{"compound": "free-standing (100) slab of polar orthorhombic (Pca21) ZrO2 with 3 cation layers", "system": "polar axis along c, clean surfaces", "method": "r²SCAN+rVV10", "remark": "not checked against measurements; the film left that phase as it relaxed, and what it became depends on the search; the k-mesh can miss a band edge", "average ionization potential of the two surfaces [eV]": 7.62, "χ (mean of both faces) [eV]": 3.62, "calculated E_gap (counting any surface states) [eV]": 4.0}
{"compound": "vacuum-separated Hf0.5Zr0.5O2 (001) slab containing 6 cation layers and constructed from the monoclinic structure (space group P21/c)", "system": "Hf and Zr occupying alternate planes, O adatoms in a peroxide configuration, 1 per side per 27 Å² surface cell", "method": "one-shot HSE06 on r²SCAN+rVV10 orbitals and geometries", "remark": "this method missed its lab check; the k-mesh can miss a band edge", "ionization energy from the bulk VBM at the surface with the higher vacuum level [eV]": 8.61, "ionisation potential from the bulk valence band maximum at the lower-vacuum-level face [eV]": 8.27}
{"compound": "vacuum-separated HfO2 (011) slab containing 7 cation layers and constructed from the monoclinic structure (space group P21/c)", "system": "zero adsorbate coverage", "method": "HSE06 on r²SCAN+rVV10 geometries", "remark": "this method missed its lab check; the k-mesh can miss a band edge", "ionization energy from the bulk VBM at the surface with the higher vacuum level [eV]": 7.54, "ionisation potential from the bulk valence band maximum at the lower-vacuum-level face [eV]": 7.03}
{"compound": "a free-standing (101) film of 4 cation layers cut from anatase (I41/amd) TiO2", "system": "at +2% biaxial strain, bare", "method": "one-shot HSE06 on r²SCAN+rVV10 orbitals and geometries", "remark": "this method missed its lab check; the k-mesh can miss a band edge", "ionisation potential from the bulk valence band maximum averaged over the two faces [eV]": 8.52}